Simulation summary

At the HSEsol level, a (110) slab of Ru2Co3Al5 (P4/mmm, No. 123) (8.2 Å thick film) (remark: doubtful: it includes the strain energy of another functional's geometry) shows a surface energy γ of 2.68 J/m2.
At the r2SCAN level, the (110) surface of HgSnBi2 (Fm-3m) (13.5 Å film) shows a surface energy γ of 0.15 J/m2.
According to r2SCAN+SOC, the (10-11) surface of Sc3Zr2N4 (R-3m) (11.0 Å film) (remark: doubtful: it includes the strain energy of another functional's geometry) has a surface energy γ of 2.68 J/m2.
At the CHGNet 0.3.0 (machine-learned potential) level, the (110) surface of PtCu (Pmc21) (7.9 Å film) shows a surface energy γ of 1.26 J/m2.